{"formula": "SrLiTeF", "sg": "P4/nmm", "xc": "DFT (PBEsol)", "shear modulus (Hill average) [GPa]": 25.77, "Young's modulus (Hill average) [GPa]": 64.34, "elastic constant C11 [GPa]": 86.76, "elastic constant C12 [GPa]": 18.29, "elastic constant C13 [GPa]": 30.02}
{"formula": "Pd4Cd5", "sg": "C2/m", "xc": "PET-MAD-S 1.6 (machine-learned potential)", "shear modulus (Hill average) [GPa]": 33.73, "Young's modulus (Hill average) [GPa]": 91.56, "Poisson's ratio (Hill average)": 0.357, "longitudinal speed of sound in a polycrystal [km/s]": 3.801, "transverse speed of sound in a polycrystal [km/s]": 1.792, "elastic Debye temperature [K]": 231.9}
{"formula": "SiGe3N4O2", "sg": "P1", "xc": "SevenNet-0 (machine-learned potential)", "shear modulus (Hill average) [GPa]": 59.97, "Young's modulus (Hill average) [GPa]": 145.2, "Poisson's ratio (Hill average)": 0.211, "longitudinal speed of sound in a polycrystal [km/s]": 6.361, "transverse speed of sound in a polycrystal [km/s]": 3.851, "elastic Debye temperature [K]": 529.4}
{"formula": "LuZnGe", "sg": "P63/mmc", "xc": "SevenNet-l3i5 (machine-learned potential)", "shear modulus (Hill average) [GPa]": 27.44, "Young's modulus (Hill average) [GPa]": 73.03, "elastic constant C11 [GPa]": 142.4, "elastic constant C12 [GPa]": 73.98, "elastic constant C13 [GPa]": 57.27, "elastic constant C33 [GPa]": 63.82}
{"formula": "NbVS2Se2", "sg": "P-3m1", "xc": "DFT-LDA", "remark": "doubtful", "shear modulus (Hill average) [GPa]": 42.35, "Young's modulus (Hill average) [GPa]": 101.6, "elastic constant C11 [GPa]": 183.7, "elastic constant C12 [GPa]": 37.36, "elastic constant C13 [GPa]": 18.84, "elastic constant C33 [GPa]": 62.27}
{"formula": "Hg6S5Se", "sg": "C222", "xc": "Stillinger-Weber (force field)", "shear modulus (Hill average) [GPa]": 23.17, "Young's modulus (Hill average) [GPa]": 62.17, "Poisson's ratio (Hill average)": 0.341, "longitudinal speed of sound in a polycrystal [km/s]": 3.513, "transverse speed of sound in a polycrystal [km/s]": 1.724, "elastic Debye temperature [K]": 195.6}
{"formula": "SmSnO", "sg": "P4/nmm", "xc": "MACE-MPA-0 (machine-learned potential)", "shear modulus (Hill average) [GPa]": 24.04, "Young's modulus (Hill average) [GPa]": 63.92, "elastic constant C11 [GPa]": 99.33, "elastic constant C12 [GPa]": 46.76, "elastic constant C13 [GPa]": 40.58, "elastic constant C33 [GPa]": 107.8}
{"formula": "Zn2SbPO6", "sg": "Cmcm", "xc": "PET-OMat-S (machine-learned potential)", "shear modulus (Hill average) [GPa]": 36.25, "Young's modulus (Hill average) [GPa]": 95.84, "Poisson's ratio (Hill average)": 0.322, "longitudinal speed of sound in a polycrystal [km/s]": 5.287, "transverse speed of sound in a polycrystal [km/s]": 2.708, "elastic Debye temperature [K]": 386.6}
{"formula": "PbCd3Se2S2", "sg": "P1", "case": "P1 ordering, 68% unlike pairs", "xc": "SevenNet-l3i5 (machine-learned potential)", "shear modulus (Hill average) [GPa]": 8.09, "Young's modulus (Hill average) [GPa]": 21.87, "highest zone-centre vibration of the computed cell [cm⁻¹]": 249.3, "energy relative to the Cm order with 64% unlike pairs [meV/atom]": 6.555, "Poisson's ratio (Hill average)": 0.351, "longitudinal speed of sound in a polycrystal [km/s]": 2.545}
{"formula": "DyPdAl2", "sg": "Cmcm", "xc": "MACE-MPA-0 (machine-learned potential)", "shear modulus (Hill average) [GPa]": 44.03, "Young's modulus (Hill average) [GPa]": 113.5, "Poisson's ratio (Hill average)": 0.289, "longitudinal speed of sound in a polycrystal [km/s]": 4.612, "transverse speed of sound in a polycrystal [km/s]": 2.512, "elastic Debye temperature [K]": 311.5}
{"formula": "VAs", "sg": "I41md", "xc": "GAM", "shear modulus (Hill average) [GPa]": 94.49, "Young's modulus (Hill average) [GPa]": 233.3, "elastic constant C11 [GPa]": 235.4, "elastic constant C12 [GPa]": 150.4, "elastic constant C13 [GPa]": 89.32, "elastic constant C33 [GPa]": 206.6}
{"formula": "C6H17PN2O5", "sg": "P-1", "xc": "rVV10", "remark": "doubtful: the cell isn't fully relaxed", "shear modulus (Hill average) [GPa]": 8.70, "Young's modulus (Hill average) [GPa]": 22.89, "Poisson's ratio (Hill average)": 0.316}
{"formula": "KBaBi", "sg": "P-62m", "xc": "N12", "shear modulus (Hill average) [GPa]": 10.67, "Young's modulus (Hill average) [GPa]": 26.85, "elastic constant C11 [GPa]": 30.12, "elastic constant C12 [GPa]": 12.05, "elastic constant C13 [GPa]": 11.92, "elastic constant C33 [GPa]": 35.11}
{"formula": "Al6Pb5", "sg": "R-3c", "xc": "r2SCAN meta-GGA", "shear modulus (Hill average) [GPa]": 24.76, "Young's modulus (Hill average) [GPa]": 62.61, "elastic constant C11 [GPa]": 75.84, "elastic constant C12 [GPa]": 23.77, "elastic constant C13 [GPa]": 27.02, "elastic constant C33 [GPa]": 93.51}
{"formula": "Ge6SSe3Te2", "sg": "P3m1", "xc": "PET-MAD-S 1.6 (machine-learned potential)", "shear modulus (Hill average) [GPa]": 22.39, "Young's modulus (Hill average) [GPa]": 54.52, "elastic constant C11 [GPa]": 84.82, "elastic constant C12 [GPa]": 23.24, "elastic constant C13 [GPa]": 23.11, "elastic constant C33 [GPa]": 27.48}
{"formula": "Rb2MnFeC6N6", "sg": "Fm-3m", "case": "fixed Cs2MnFeC6N6 cell", "xc": "SevenNet-0 (machine-learned potential)", "shear modulus (Hill average) [GPa]": 1.74, "Young's modulus (Hill average) [GPa]": 5.18, "elastic constant C11 [GPa]": 72.15, "elastic constant C12 [GPa]": 71.72, "elastic constant C44 [GPa]": 4.83, "Poisson's ratio (Hill average)": 0.488}